Computed values

compound	system	method	electron affinity [eV]
zirconium platinum selenide (ZrPtSe₄)	two-dimensional structure	PBE+SOC	4.79